First-principles data

Mn₂CoGe [F-43m], -1% biaxial strain in the (001) plane
functional: HSE06 hybrid DFT
remark: doubtful: the run may have ended in a false, metastable or unconverged electronic or spin state; without LO-TO splitting
ω_max(Γ): 273 1/cm

Zr₃Te [Pm-3n]
functional: GGA-PBEsol
remark: without LO-TO splitting
ω_max(Γ): 201 1/cm

Ba₃GeSn₂O₉ [P-3m1]
functional: SevenNet-0 (machine-learned potential)
remark: without LO-TO splitting
ω_max(Γ): 705 1/cm

chalcopyrite AgAlTe₂
functional: optB86b-vdW
remark: without LO-TO splitting
ω_max(Γ): 308 1/cm

Na₂CaGeCl₆ [R3]
functional: GGA-PBEsol
remark: without LO-TO splitting
ω_max(Γ): 240 1/cm

Ca₃AlAsO₃ [P6₃/mmc]
functional: MACE-MPA-0 (machine-learned potential)
remark: without LO-TO splitting
ω_max(Γ): 924 1/cm

CaCd2ZnSe4 [R3m], at 2 GPa
functional: r2SCAN meta-GGA
remark: without LO-TO splitting
ω_max(Γ): 272 1/cm

CoPdAs [F-43m], on the lattice of RuPdAs
functional: r2SCAN meta-GGA
remark: doubtful: the cells may be in different spin or electronic states, so their differences needn't come from the stated change; without LO-TO splitting
ω_max(Γ): 214 1/cm

RuZn₂ [P4/mmm]
functional: DFT-LDA
remark: without LO-TO splitting
ω_max(Γ): 293 1/cm

monoclinic As2Se3 [P21/c], -3% uniaxial strain along [001]
functional: HSE06+D3(BJ)
remark: without LO-TO splitting
ω_max(Γ): 296 1/cm

Nb₂CSi [Pmm2]
functional: PET-MAD-S 1.6 (machine-learned potential)
remark: without LO-TO splitting
ω_max(Γ): 565 1/cm

Sr₄GeS₅ [I4], at 2 GPa
functional: GGA-PBEsol
remark: without LO-TO splitting
ω_max(Γ): 248 1/cm